Simulation summary

We ran r2SCAN meta-GGA on WHfSi2O8 (Imm2) (-1% biaxial strain parallel to (001)) and found that its atomic volume is 9.6 Å³/atom.